When the band of the umbrella of CH3 bonded to Ir (one mode per cell) at the reacting site before the step Me* → CH2* + H* (earlier: Me is adsorbed alone) on bare Ir(111) (1.0 nm² cell) is calculated with rev-vdW-DF2 (remark: such values missed their lab check in r2SCAN+rVV10), the harmonic wavenumber is 1169 cm-1.
We ran LAK on r²SCAN geometries on an O atom (bonded to 4 Zn; 3.09 Å from the defect) at an O vacancy with one H 3.5 Å away (charge -1; as H on metal; the missing O was bonded to 1 In and 3 Zn; the metals nearest to the vacant site are In at 1.6 Å, Zn at 1.9 Å, Zn at 2.6 Å, Zn at 2.6 Å and Zn at 3.0 Å) in a-In-Zn-O (cation ratio In:Zn = 1:5) (remark: such values missed their lab check; a learned potential made the glass; metals trap two of the electrons, and in HSE06 such forms are almost never as stable as charge +1; includes a lasting rearrangement of the glass) and found that its quadrupole coupling C_Q of ¹⁷O is 2.72 MHz.
We ran PBEsol ΔSCF on r²SCAN geometries on Sr on Hf's site next to interstitial H in HfZrO4 (Pc) (polar orthorhombic phase, Hf and Zr in alternate (001) planes, charge -1, atom: Sr with 8 O at 2.26 to 3.07 Å, part of the defect) (remark: such values missed their lab check, which had only other elements) and found that its core-level Sr 3d binding-energy shift (relative to Sr on Hf's site at charge -2) is 0.21 eV.
We ran r²SCAN-D4/SMD//B3LYP-D4 on the reaction in water in which H2O2 oxidizes the Si–H bond of Si(SiH3)2(OH)–H (a molecular model of silicon) (multistep oxidation in 1 M etchant with 3 extra explicit solvent waters) (remark: this method missed its lab check) and found that its Gibbs energy of the intermediate relative to the separated reactants (adduct, 25 °C) is 60.7 kJ/mol and its Gibbs energy of the second transition state relative to the separated reactants (H-O forms, Si-H breaks, O-O breaks and H transfer, 25 °C) is 71.3 kJ/mol.
When a thermal ALD recipe for Ru on Ru(10-15) (pulse order: (EtCp)Ru(DMPD), H2O) (doses: 10 Pa for 2 s then 100 Pa for 10 s, with 5 s purges, dmpd: 2,4-dimethylpentadienyl) is calculated with a mean-field microkinetic model on rev-vdW-DF2 (worse than guessing on published processes) (remark: this model missed its lab check; every site acts as a step edge in the model; the precursor already loosens a ligand as it lands; the model has no sink for the precursor's carbon, so any that stays limits growth; the precursor may go on decomposing, so the real window may end far lower; the film may be impure), the lowest temperature of the ALD window (scanned from 50 to 400 °C) is 225 °C.
When Sc at the coincidence interface of Mo(001) with TiN(001) (one solute atom per 0.79 nm², matched at 8:9 surface cells, rotated by 45°, TiN strained by -0.7% and -0.7%) is calculated with RPBE (remark: the same calculation in r2SCAN missed its lab check; an idealized interface, with no sites tried inside the TiN), the Rice-Wang change in the work of separation per solute atom (negative if embrittling) (solute on the Mo fracture surface) is -0.35 eV.
When a C atom (in C4H10AlO; bonded to H, O and 2 C) of the adsorbed product of the step N-H* + AlMe2(OiPr) → N-AlMe(OiPr)* + CH4 on NH/TiN(111) (1 ML, bulk-continuation N sites) (surface coverage 1.08 nm⁻²) is calculated with RPBE ΔSCF on r²SCAN+rVV10 geometries (remark: its lab check passed, but had no case like this; an idealized termination; the product may have lower forms; the hole is probably overscreened in this small cell), the core-level C 1s binding energy (from the Fermi level, calibrated to one measured line) is 287.29 eV.
When O-doped BAs (F-43m, 6.25% of As sites substituted, 2.3×10²¹ cm⁻³) (host at its undoped r2SCAN lattice constants, regularly spaced neutral dopants with local mm2 symmetry, without spin-orbit effects) is calculated with TASK on r²SCAN geometries (remark: not checked against measurements), the magnetic moment per dopant is 1 μB, the magnetic moment on O is 0.02 μB and the magnetic moment on O's neighbors is 0.45 μB.
When an O vacancy with added H (charge +1; 5.7 Å into the amorphous SiO2 from the interface; nearest its centre are H at 0.1 Å, Si at 1.6 Å and Si at 1.6 Å) in a stack of a-SiO2 on a-InGaZnO4 (model 2) is calculated with PBEsol on HSE06 geometries (remark: atoms' shifts narrowly missed their lab check; one small model of the interface), the initial-state O 1s binding-energy shift caused by the defect (one atom 2.6 Å from the defect's centre, the higher in value of 2 sorts there) is 1.53 eV, the initial-state O 1s binding-energy shift caused by the defect (one atom 3.0 Å from the defect's centre) is 0.84 eV, the initial-state O 1s binding-energy shift caused by the defect (one atom 3.2 Å from the defect's centre) is 0.76 eV, the initial-state Si 2p binding-energy shift caused by the defect (one atom 3.3 Å from the defect's centre) is 0.87 eV, the initial-state Si 2p binding-energy shift caused by the defect (mean over 2 atoms 3.5 Å from the defect's centre) is 0.88 eV and the initial-state Si 2p binding-energy shift caused by the defect (one atom 3.7 Å from the defect's centre) is 0.69 eV.
We ran LAK on r²SCAN geometries on an In atom (bonded to 6 O at 2.10 to 2.35 Å) in amorphous oxide with a metal composition of In:Ga:Zn = 1:2:1 (pristine, quenched model 5) (remark: such values missed their lab check, which had only other elements; a learned potential made the glass) and found that its quadrupole coupling C_Q of ¹¹⁵In is -197 MHz.
When C on Al's site next to C on Al's site in α-Al2O3 (R-3c) (charge +3, spin 1/2, about C1 symmetry, nucleus: O with 3 Al at 1.89 to 1.99 Å, with the most spin) is calculated with r²SCAN on HSE06 geometries (remark: in a test radical the isotropic part was over 25% off the all-electron value), the isotropic ¹⁷O hyperfine coupling a is -91.1 MHz and the axial ¹⁷O hyperfine coupling b (A∥ = a + 2b) is -108 MHz.
When the H3PO4-assisted aqueous reaction of H2O with the ring cluster Si(NH2)2NH(SiH2NH)3 (a model of silicon nitride) that breaks the Si–N bond of Si(NH2)2-NH (with 3 extra explicit water molecules and 1 M etchant, via an associative route) is calculated with ωB97M-V/C-PCM//B3LYP-D4 (remark: this method missed its lab check; in ωB97M-V/SMD it lies below a neighboring minimum, so is no barrier from that side), the Gibbs energy of the fourth transition state relative to the separated reactants (H transfer, 25 °C) is -15.3 kJ/mol.
When the fourth transition state in the aqueous cleavage of the Si-O bond of SiF3-OSiH3 (a cluster model of SiO2) by H3PO4 (6 further explicit waters, etchant at 1 mol/L, associative path; at this point: Si-O breaks) is calculated with B3LYP-D4/C-PCM, the Si-O distance (bond to the leaving group) is 2.824 Å and the magnitude of the imaginary frequency is 38 cm-1.
When a Sb atom (in C6H18ClInSbSi2; bonded to 2 Si and In) of the adsorbed product of the step O-InCl2* + Sb(SiMe3)3 → O-InCl(Sb(SiMe3)2)* + SiMe3Cl (earlier: InCl3 monomer binds at O-H and loses Cl as HCl) on α-cristobalite SiO2(101) slab with single (Q3) silanols at a coverage of 4.9 nm⁻² (surface coverage 0.61 nm⁻²) is calculated with r²SCAN on r²SCAN+rVV10 geometries (remark: the product may have lower forms; less sure, as electrons probably drifted into a level that the hole pulls down), the Bader charge of Sb (with the core hole, counting its charge) is -0.61 e and the adsorbate's gain of Bader electrons with the core hole (which overstates the charge transfer) is 0.14.
We ran rev-vdW-DF2 on the elementary step AlH(N(CH3)3)(ads) → Al(N(CH3)3)(ads) + H(ads) on NiAl(100) with Al termination (remark: this method puts whole depositions too far uphill) and found that its reaction energy (each species adsorbed separately) is -0.36 eV.
We ran HSE06 on r²SCAN geometries on wurtzite CdS (P63mc) with Ga on 6.25% of the Cd sites (1.2×10²¹ cm⁻³) (periodic array of neutral dopants, at the undoped r2SCAN+rVV10 lattice, no spin-orbit coupling) (remark: not checked against measurements) and found that its shift on doping of the lowest level into which the conduction band edge splits is -0.405 eV, its spectral weight of the lowest level into which the conduction band edge splits is 83 %, its shift on doping of the second-lowest level into which the conduction band edge splits is 0.790 eV and its spectral weight of the second-lowest level into which the conduction band edge splits is 14 %.